r2SCAN run on BaSrYSbO6 (No. 16) finished: electrons per atom (filled shells, Sb 5p) = 1.1, band centre from the valence band top (filled shells, Sb 5p) = -4.02 eV, electrons per atom (filled shells, O 2p) = 5.1, band centre from the valence band top (filled shells, O 2p) = -1.69 eV
r2SCAN run on Cu3Zn (No. 59) finished: electrons per atom (filled shells, Cu 3d) = 9.8, band centre from the Fermi level (filled shells, Cu 3d) = -3.20 eV, electrons per atom (filled shells, Zn 3d) = 10, band centre from the Fermi level (filled shells, Zn 3d) = -7.67 eV
r2SCAN run on Ni15PtAl4 (No. 123) finished: electrons per atom (filled shells, Ni 3d) = 8.8, band centre from the Fermi level (filled shells, Ni 3d) = -2.11 eV, electrons per atom (filled shells, Pt 5d) = 9.0, band centre from the Fermi level (filled shells, Pt 5d) = -4.13 eV, electrons per atom (filled shells, Al 3p) = 2.4, band centre from the Fermi level (filled shells, Al 3p) = -4.37 eV
r2SCAN+rVV10 run on La5As4Te (No. 12) finished: electrons per atom (filled shells, La 5d) = 1.9, electrons per atom (filled shells, La 4f) = 0.2, band centre from the Fermi level (filled shells, La 4f) = -2.05 eV, electrons per atom (filled shells, As 4s) = 1.5, band centre from the Fermi level (filled shells, As 4s) = -10.29 eV, electrons per atom (filled shells, As 4p) = 3.8
r2SCAN run on Ti5Si4 (No. 92) finished: electrons per atom (filled shells, Ti 3d) = 3.0, band centre from the Fermi level (filled shells, Ti 3d) = -1.66 eV, electrons per atom (filled shells, Si 3p) = 3.1, band centre from the Fermi level (filled shells, Si 3p) = -3.15 eV
r2SCAN+rVV10 run on CsAgCmSe3 (No. 63) finished: electrons per atom (filled shells, Cs 5p) = 6.0, band centre from the Fermi level (filled shells, Cs 5p) = -7.89 eV, electrons per atom (filled shells, Ag 4d) = 9.7, band centre from the Fermi level (filled shells, Ag 4d) = -3.80 eV, electrons per atom (filled shells, Cm 6d) = 2.1, electrons per atom (filled shells, Cm 5f) = 7.1
r2SCAN run on SrPdAuGa2 (No. 129) finished: electrons per atom (filled shells, Ga 4p) = 2.3, band centre from the Fermi level (filled shells, Ga 4p) = -2.79 eV
r2SCAN run on K2Ge(OH)6 (No. 148) finished: electrons per atom (filled shells, K 3p) = 6.0, band centre from the valence band top (filled shells, K 3p) = -10.82 eV, electrons per atom (filled shells, Ge 4s) = 0.6, band centre from the valence band top (filled shells, Ge 4s) = -7.47 eV, electrons per atom (filled shells, Ge 4p) = 1.0, band centre from the valence band top (filled shells, Ge 4p) = -4.31 eV
r2SCAN run on Ta10Ge6C (No. 162) finished: electrons per atom (filled shells, Ta 5d) = 4.1, band centre from the Fermi level (filled shells, Ta 5d) = -3.20 eV, electrons per atom (filled shells, Ge 4s) = 1.2, band centre from the Fermi level (filled shells, Ge 4s) = -10.34 eV, electrons per atom (filled shells, Ge 4p) = 2.9, band centre from the Fermi level (filled shells, Ge 4p) = -4.50 eV
r2SCAN run on Sc3RhC4 (No. 71) finished: electrons per atom (filled shells, Sc 3d) = 1.8, band centre from the Fermi level (filled shells, Sc 3d) = -3.18 eV, electrons per atom (filled shells, Rh 4d) = 8.0, band centre from the Fermi level (filled shells, Rh 4d) = -3.41 eV, electrons per atom (filled shells, C 2p) = 3.3, band centre from the Fermi level (filled shells, C 2p) = -4.63 eV
r2SCAN+rVV10 run on C16H15BrN2O (No. 2) finished: electrons per atom (filled shells, N 2p) = 3.6, band centre from the valence band top (filled shells, N 2p) = -5.63 eV, electrons per atom (filled shells, Br 4p) = 5.0, band centre from the valence band top (filled shells, Br 4p) = -2.97 eV
r2SCAN+rVV10 run on K8HBr3Cl4 (R-3m) finished: electrons per atom (filled shells, Cl 3p) = 5.8, band centre from the valence band top (filled shells, Cl 3p) = -2.53 eV
r2SCAN run on Ag4Zn7Ga (No. 164) finished: electrons per atom (filled shells, Ga 4p) = 2.6, band centre from the Fermi level (filled shells, Ga 4p) = -4.49 eV
r2SCAN run on Ca3Pd4Sn4 (No. 71) finished: electrons per atom (filled shells, Pd 4d) = 9.4, band centre from the Fermi level (filled shells, Pd 4d) = -3.09 eV, electrons per atom (filled shells, Sn 5s) = 1.5, band centre from the Fermi level (filled shells, Sn 5s) = -7.61 eV, electrons per atom (filled shells, Sn 5p) = 3.2, band centre from the Fermi level (filled shells, Sn 5p) = -2.61 eV
r2SCAN+rVV10 run on AmAtF (No. 129) finished: electrons per atom (filled shells, Am 6d) = 1.0, band centre from the valence band top (filled shells, Am 6d) = -5.17 eV, electrons per atom (filled shells, Am 5f) = 7.0, band centre from the valence band top (filled shells, Am 5f) = -0.13 eV, electrons per atom (filled shells, At 6p) = 5.1, band centre from the valence band top (filled shells, At 6p) = -3.75 eV
r2SCAN+U run on Li4SrCu3F12 (Im-3) finished: electrons per atom (filled shells, Cu 3d) = 9.1, band centre from the valence band top (filled shells, Cu 3d) = -2.29 eV, electrons per atom (filled shells, F 2p) = 5.8, band centre from the valence band top (filled shells, F 2p) = -2.23 eV
r2SCAN run on NiPd3Pt12 (No. 123) finished: electrons per atom (filled shells, Ni 3d) = 8.7, band centre from the Fermi level (filled shells, Ni 3d) = -2.16 eV, electrons per atom (filled shells, Pd 4d) = 9.2, band centre from the Fermi level (filled shells, Pd 4d) = -2.86 eV, electrons per atom (filled shells, Pt 5d) = 8.9, band centre from the Fermi level (filled shells, Pt 5d) = -3.38 eV
r2SCAN+rVV10 run on Na2CdPdCl6 (No. 1) finished: electrons per atom (filled shells, Cd 4d) = 10, band centre from the valence band top (filled shells, Cd 4d) = -7.62 eV, electrons per atom (filled shells, Pd 4d) = 8.8, band centre from the valence band top (filled shells, Pd 4d) = -1.69 eV, electrons per atom (filled shells, Cl 3p) = 5.6, band centre from the valence band top (filled shells, Cl 3p) = -2.54 eV
r2SCAN run on K2YNb5O15 (Cmmm) finished: electrons per atom (filled shells, K 3p) = 6.0, band centre from the valence band top (filled shells, K 3p) = -11.85 eV, electrons per atom (filled shells, Y 4d) = 1.1, band centre from the valence band top (filled shells, Y 4d) = -3.33 eV, electrons per atom (filled shells, Nb 4d) = 2.5, band centre from the valence band top (filled shells, Nb 4d) = -4.02 eV
r2SCAN run on Tl2Zn3TcF12 (No. 166) finished: electrons per atom (filled shells, Tc 4d) = 4.5, band centre from the valence band top (filled shells, Tc 4d) = -3.19 eV, electrons per atom (filled shells, F 2p) = 5.7, band centre from the valence band top (filled shells, F 2p) = -3.65 eV
r2SCAN run on CuNb3O8 (P21/c) finished: electrons per atom (filled shells, Cu 3d) = 9.6, band centre from the valence band top (filled shells, Cu 3d) = -0.68 eV, electrons per atom (filled shells, Nb 4d) = 2.5, band centre from the valence band top (filled shells, Nb 4d) = -6.13 eV, electrons per atom (filled shells, O 2p) = 4.9, band centre from the valence band top (filled shells, O 2p) = -5.01 eV
r2SCAN run on YAu4In (P4/mmm) finished: electrons per atom (filled shells, Y 4d) = 2.2, band centre from the Fermi level (filled shells, Y 4d) = -3.16 eV, electrons per atom (filled shells, Au 5d) = 9.6, band centre from the Fermi level (filled shells, Au 5d) = -4.71 eV, electrons per atom (filled shells, In 5s) = 1.4, band centre from the Fermi level (filled shells, In 5s) = -5.50 eV
r2SCAN run on La4Pd5Cu2 (No. 10) finished: electrons per atom (filled shells, La 5d) = 2.1, band centre from the Fermi level (filled shells, La 5d) = -2.42 eV, electrons per atom (filled shells, La 4f) = 0.2, band centre from the Fermi level (filled shells, La 4f) = -2.36 eV, electrons per atom (filled shells, Pd 4d) = 9.3, band centre from the Fermi level (filled shells, Pd 4d) = -3.13 eV
r2SCAN+rVV10 run on C4H3BrN2O (No. 14) finished: electrons per atom (filled shells, N 2p) = 3.5, band centre from the valence band top (filled shells, N 2p) = -5.17 eV, electrons per atom (filled shells, Br 4p) = 5.0, band centre from the valence band top (filled shells, Br 4p) = -2.60 eV